First-principles data

PBE run on Zr3PtS8 (R-3m, no. 166), under biaxial strain of -3% in the (11-20) plane finished: energy relative to the unstrained cell = 11.02 meV/atom, mean in-plane stress, positive in tension = -2.592 GPa
PBEsol run on LiTaO3 (R-3c) finished: elastic constant C33 = 283.6 GPa, elastic constant C44 = 113.1 GPa
PBE run on GeBiSbTe4, 2D sheet, +1% in-plane uniaxial strain perpendicular to the shortest lattice vector (remark: doubtful) finished: electron affinity = 4.94 eV
PET-OMat-S (machine-learned potential) run on BAlSb2 (P3m1, no. 156) (remark: without LO-TO splitting) finished: highest zone-center phonon frequency = 512 cm-1
r2SCAN run on Mg2GeO4 (P-3m1) finished: lowest optical phonon at the zone centre (negative if imaginary) = 128.1 cm⁻¹
PBE run on CdSiP2 (P-4m2, no. 115), under 2 GPa pressure finished: lowest optical phonon at the zone centre (negative if imaginary) = 76.30 cm⁻¹
PET-OMAD-S (machine-learned potential) run on CdSiN2 (P3m1, no. 156), in the unit cell of ZnSiN2 finished: shear modulus (Hill average) = 53.42 GPa, Young's modulus (Hill average) = 150.7 GPa, elastic constant C11 = 306.1 GPa, elastic constant C12 = 235.1 GPa, elastic constant C13 = 224.5 GPa, elastic constant C33 = 664.9 GPa
PBEsol+U run on YFeO3 (Pm-3m, no. 221) finished: density of states within about 0.2 eV of the Fermi level = 0.157 states/eV per atom, spin polarisation near the Fermi level = 0.01 %, largest spin moment on one atom = 4.319 μB
MACE-MPA-0 (machine-learned potential) run on KO3Cl (Pnma, no. 62) finished: formation energy = -0.94 eV/atom; vs experimental value: KO3Cl (P21/m): formation enthalpy = -397.73 kJ/mol (298.15 K)
PBEsol run on TiVO4 (Pnc2) finished: formation energy = -2.77 eV/atom
SCAN run on Si5C (P3m1, no. 156) finished: volume = 16.7 Å³/atom
MS2 run on CsO3Cl (Pmn21, no. 31) (remark: doubtful) finished: hole mass (harmonic mean over directions) = 7.180 m_e